We ran MACE-MPA-0 (machine-learned potential) on monoclinic ordered LiTa1.5Nb1.5O8 (C2, No. 5) and found that its highest zone-center phonon frequency of the computed cell is 864.4 1/cm and its energy of mixing ΔE_mix (reference states: LiTa3O8 and LiNb3O8, both in space group C2/c) is 0.379 meV per atom.
We ran r2SCAN on Al2S2Te (I41md) and found that its electron effective mass m* is 0.52 m₀.
When Mg2Al2S3Te2 (P-3m1) (at 4.5 GPa) is calculated with vdW-DF-cx, the lowest optical phonon frequency at Γ (imaginary shown as negative) is 39.82 1/cm.
When monoclinic ScAg3As2O8 (C2/m, No. 12) (+3% uniaxial strain parallel to [010]) is calculated with r2SCAN (remark: doubtful: two programs disagree under PBEsol), the calculated E_gap is 1.5 eV.
We ran PBEsol on CuPt-type PdAg and found that its in-plane ρλ product is 7.572 10⁻¹⁶ Ω m² and its bulk resistivity × MFP, c direction is 13.27 10⁻¹⁶ Ω m².
We ran PBEsol on monoclinic Ba2Bi2O2S3 (C2/m, No. 12) (-0.75% (100) biaxial strain) and found that its strain energy is 0.643 meV per atom and its mean in-plane normal stress in the tension-positive convention is -0.576 GPa.
When orthorhombic TaRu2 (Cmmm, No. 65) is calculated with r2SCAN, the density ρ is 14.18 g/cm^3, the mean distance to the closest neighbouring atom is 2.687 Å, the a is 3.913 Å, the cell length b is 12.12 Å, the lattice constant c is 3.783 Å and the mean Ru-site bond distance (CN = 12) is 2.757 Å.
When tetragonal MoPtAl2 (P4/mmm, No. 123) (-2% (001) biaxial strain) is calculated with r2SCAN (remark: without LO-TO splitting), the ω_max(Γ) is 360 1/cm.